First-principles data

compound; symmetry; functional; α_s (opaque sample) [%]; light transmittance τ_v of a 10 nm layer [%]; hyperbolic bandwidth [eV]; average interband contribution to Im(ε) in the 800–2500 nm range
orthorhombic SnCu₂S₃; #36; r2SCAN; 70; 51; 0.00; 4.9